When NaSrPb$_{3}$B$_{3}$N$_{6}$ [R-3m] is calculated with PBEsol (remark: doubtful: the cell and its end members may not have kept one structure), the mixing enthalpy with respect to Im-3m NaSr$_{4}$B$_{3}$N$_{6}$ and Im-3m NaPb$_{4}$B$_{3}$N$_{6}$ is -6.366 meV/atom.